DFT results

Calculations on Pca2₁ HfO2 with 6.25% Li on cation sites, compensated by vacancies on 4.69% of O sites (cell and ions relaxed to zero stress, single Hf30Li2O61 SQS cell) with HSE06 (remark: not checked against measurements) yield a computed electronic band gap (counting any defect levels) of 5.71 eV. Calculations on the aqueous cleavage of the Sn-O bond of Sn(OH)3-OIn(OH)2(H2O) (a cluster model of an oxide of In, Ga, Zn or Sn, such as IGZO or ITO) by H2O2 (keeping its O-O bond) (3 additional explicit waters, etchant concentration 1 mol/L, via initial coordination of the entering group to the metal) with ωB97M-V/SMD//B3LYP-D4 (remark: this method missed its lab check; includes the metal's uptake of water; the metal may hold too few waters; forms with a further bridge, which can be much lower, were left out) yield a ΔGRC relative to isolated reactants (T = 25 °C) of -91.6 kJ mol⁻¹, a free energy of TS1 (Sn–O formation with H transfer) relative to the isolated reactants at 25 °C of -70.9 kJ mol⁻¹, a relative free energy of the pre-cleavage intermediate carrying a new non-aqua ligand on the metal (25 °C, sum of isolated reactants set to zero) of -100.3 kJ mol⁻¹, a free energy of the second transition state (Sn–O bond breaking) relative to the isolated reactants at 25 °C of -46.5 kJ mol⁻¹ and a G(product complex) − G(separated reactants) at 25 °C of -64.1 kJ mol⁻¹. Calculations on the transition state of the gas-phase ligand exchange SiH(CH3)3 + Si(CH3)3(N(CH3)2) → SiH(CH3)2(N(CH3)2) + Si(CH3)4 (singlet path) with ωB97X-D3(BJ) yield a distance between the Si and C atoms of the bond being made of 2.28 Å and a MBO of the forming Si–C bond of 0.56. Calculations on Ga replacing Mg complexed with Na replacing Mg (Ga_Mg–Na_Mg) in periclase (magnesia) (charge -1, spin 1/2, about C2v symmetry, nucleus: Mg with 6 O at 2.05 to 2.11 Å, 4.24 Å from the atom with the most spin, mean of 2 alike) with r2SCAN on HSE06 geometries (remark: this charge is never the stable one; the isotropic part lacks core polarization) yield a ²⁵Mg isotropic hyperfine coupling constant of -7.23 MHz and an axial component b of the ²⁵Mg hyperfine tensor (A∥ = A_iso + 2b) of -0.33 MHz.